Computed values

ωB97X-D3(BJ) predicts that the gas-phase protonolysis TS for HfFI$_{3}$ + HF → HfF$_{2}$I$_{2}$ + HI (singlet path) has a r_H–I (forming bond) of 1.79 Å and a Mayer bond index for the forming H-I bond of 0.63.